Calculated properties

r2SCAN molecular dynamics run on Si3N4, recoiling N atom, β-Si3N4 lattice, site on a triad axis, 3-fold coordinated by Si, cell size 182 atoms, temperature 0 K, recoil misaligned from [0001] by ca. 3° and aimed 87° off a bonded neighbour, N atom at a lateral offset of 0.1 Å and a forward distance of 2.9 Å (remark: not checked against measurements; from the kinematics of one head-on collision with a free atom) finished: threshold H ion energy for any lasting displacement damage = 65.5 eV, threshold He ion energy for any lasting displacement damage = 23.7 eV, threshold B ion energy for any lasting displacement damage = 16.7 eV, threshold F ion energy for any lasting displacement damage = 16.8 eV, threshold Ar ion energy for any lasting displacement damage = 21.3 eV, threshold As ion energy for any lasting displacement damage = 30.9 eV
B3LYP-D4/C-PCM with no outer waters run on aqueous [Al(C3H7NO2)(OH)(H2O)4]²⁺, octahedral, singlet, ligand bound by 1 carboxyl O, protonated at amine N; ligand, in any protonation state: L-alaninate finished: bond length r(O-H) at the H bearing the most positive charge = 0.972 Å, vibrational ZPE = 593.6 kJ mol⁻¹, coordination number of aluminum = 6
r2SCAN on HSE06 geometries run on 4H-SiC, N–O complex (N(C)–O(i)), 4H polytype, charge 0, spin 1/2, on the quasi-cubic site of C, about Cs symmetry, nucleus: N with 4 Si at 1.81 to 1.95 Å, part of the defect, 1.95 Å from the atom with the most spin (remark: this charge is never the stable one; in a test radical the isotropic part was over 25% off the all-electron value) finished: ¹⁴N isotropic hyperfine coupling constant = 53.4 MHz, ¹⁴N anisotropic hyperfine constant b (A∥ = a + 2b) = 1.67 MHz
rev-vdW-DF2 run on Mg_Co defect 0.9 Å beneath the Co/Si-terminated (100) surface of CoSi, Mg moves off-site on relaxation finished: height of Mg relative to the top atomic plane of the clean surface = 0.97 Å, Mg displacement from the ideal lattice site = 1.84 Å, d_min(Mg–Si) = 2.55 Å, d_min(Mg–Co) = 2.76 Å, partial charge on Mg from Bader analysis = 1.38 e, largest host-lattice atomic displacement u_max = 0.35 Å
dielectric-dependent range-separated hybrid r2SCAN run on Ag on Te's site in free-standing monolayer 2H-MoTe2 finished: charge state with the lowest formation energy at midgap EF = 0.00 e, largest stable q (signed) = 1 e, most negative stable charge state = -1 e
B3LYP-D4/C-PCM run on second intermediate in the aqueous cleavage of the Si-N bond of Si(NHSiH3)(OSiH3)(OH)-NHSiH3 (a cluster model of silicon oxynitride) by water, 3 further explicit waters, in pure water, associative path; at this point: adduct finished: Si–N distance to the leaving group = 2.108 Å
DFT (r2SCAN) run on a-InGaZnO4, O atom (bonded to 3 In; 3.47 Å from the defect) at interstitial H (charge -1; as H on metal; nearest metals In at 1.9 Å, Ga at 2.0 Å, Zn at 2.6 Å, Ga at 3.1 Å and Zn at 3.4 Å) (remark: such values missed their lab check; a learned potential made the glass; usually not the lowest form at this charge) finished: NQCC C_Q for ¹⁷O = 5.33 MHz, electric-field-gradient (EFG) asymmetry η = 0.33
scalar-relativistic LDA run on free pair of neutral gallium and cadmium atoms, lowest-energy state found, with respect to the isolated atoms (remark: not checked against measurements) finished: E_int at R = 0.3 Å = 9194.0 eV, E_int at R = 0.35 Å = 6148.6 eV, E_int at R = 0.4 Å = 4302.3 eV, E_int at R = 0.45 Å = 3093.3 eV, E_int at R = 0.5 Å = 2201.7 eV, E_int at R = 0.6 Å = 1175.8 eV
DFT (r2SCAN) run on beta-Ga2O3 (space group C2/m), P on Ga's site, on the 4i site with 4 O neighbours at a mean 1.85 Å finished: QTAIM charge of the P atom with the defect in the +2 charge state = 3.88 e
ωB97X-D3(BJ) run on the gas-phase oxidative addition Ru(tmm)(CO)2 + CH4 → RuH(CH3)(tmm)(CO)2, tmm: trimethylenemethane (remark: a species has a lower, rearranged form) finished: C–H distance in the product (broken bond) = 2.06 Å, Mayer bond order of the broken C-H bond in the product = 0.13, Ru-C distance in the product (new bond) = 2.08 Å, Mayer bond order of the new Ru-C bond in the product = 0.95, Ru-H distance in the product (new bond) = 1.56 Å, Mayer bond order of the new Ru-H bond in the product = 0.82
rev-vdW-DF2//r2SCAN+rVV10 run on clean (100) surface of TiN, dicarbonyl(methylcyclopentadienyl)(nitrosyl)molybdenum adsorbed on a full inhibitor layer of acetic acid (bound by AcOH → C2H3O2* + ½ H2; 5.6 per nm²), less one molecule per cell,, 1.78 nm² supercell (remark: not checked against measurements; its electronic state is in doubt) finished: non-dissociative adsorption energy (negative if bound) = -0.97 eV
r2SCAN ΔSCF on r2SCAN+rVV10 geometries run on Ir(111), with a quarter layer of O in fcc hollows (2×2), Cl atom (bonded to Si) of intact adsorbed SiHCl3, coverage 0.98 per nm² (remark: its lab check passed, but had no case like this; partly dissociated, with a bond stretched by over 18%; at best metastable, as a reacted form is lower) finished: Cl 2p3/2 binding energy (referenced to the Fermi level, calibrated to one measured line) = 197.82 eV
r2SCAN + SOC + Boltzmann transport with a constant relaxation time run on Mg2Ir5ZnB2 (space group P4/mbm), r2SCAN structure (remark: the same calculation in r2SCAN missed its lab check on Hall coefficients for a constant mean free path; a component's sign depends on the scattering that is assumed; so anisotropic that a polycrystal's value can lie far from the mean) finished: ordinary RH (B ∥ a, B → 0, 295 K) = 0.960 ×10⁻¹⁰ m³/C, low-field ordinary RH (295 K, H ∥ c) = 5.53 ×10⁻¹⁰ m³/C, orientationally averaged weak-field ordinary Hall coefficient at 295 K = 2.48 ×10⁻¹⁰ m³/C
DFT (r2SCAN) run on amorphous In-Ga-Zn oxide (In:Ga:Zn = 1:3:2), O atom (bonded to 1 In, 2 Ga and 1 Zn; 3.46 Å from the defect) at interstitial H (charge +1; as a hydroxyl; nearest metals Zn at 2.4 Å, Ga at 2.4 Å, In at 2.7 Å, Zn at 3.1 Å and In at 3.1 Å) (remark: not checked against measurements; a learned potential made the glass; without the cell's charged background, about 0.2 eV higher per unit of positive charge; with the core hole its sign may differ) finished: O 1s binding energy shift in the initial-state approximation, relative to the O mean in the pristine film = 0.54 eV, change in the atom's initial-state O 1s binding energy on introducing the defect = 0.19 eV
r2SCAN+rVV10 run on uncovered (111) face of copper, C atom (bonded to 2 H, N and C) of intact adsorbed BuNH2, surface concentration Γ = 1.14 nm⁻² finished: r(C-H) = 1.10 Å, r(C-N) = 1.48 Å, d(C–C) = 1.51 Å, height above the topmost non-hydrogen atom of the adsorbate-free surface = 3.0 Å
harmonic transition-state theory on optB88-vdW//rev-vdW-DF2 run on reaction MoH2(EtCp)2* → MoH(EtCp)2* + H* on Mo(110) (remark: the same calculation in rev-vdW-DF2 missed its lab check on barriers; it probably has a faster way to split) finished: log10(kf/s⁻¹) at 200 °C = 12.0, log10(kf/s⁻¹) at 300 °C = 12.2, log10(kf/s⁻¹) at 400 °C = 12.4, log10 of the reverse reaction rate per site in s⁻¹ at unit coverages and 300 °C = 10.1, log10 of the reactive sticking coefficient at 300 °C = 0.0